Computed values

r2SCAN predicts that orthorhombic intermetallic FePt2Zn (Pmmm) has a modulus of elasticity in shear of 84.3 GPa, a Young's modulus of 223 GPa, a Poisson's ratio of 0.32, a density of 15.1 g cm⁻³, a B of 208 GPa and a universal anisotropy index A^U of 0.48.